DFT results

Compound	Symmetry	System	Functional	Result
tetragonal EuBi3	P4/mmm, No. 123	-	DFT (r2SCAN)	total magnetic moment per atom 0.00 μ_B/atom
Pd4GeSi3	Pm	-	PET-OMat-S (machine-learned potential)	incompressibility 137 GPa
ZnO	-	sheet	DFT-PBE	electron affinity (EA) 3.61 eV
monoclinic LiNiP2O7	C2, No. 5	(100) in-plane biaxial strain of +1.6%	DFT (r2SCAN)	first-shell Ni bond distance (max.) 2.129 Å; out-of-plane strain ε⊥ for the (100) orientation -1.008 %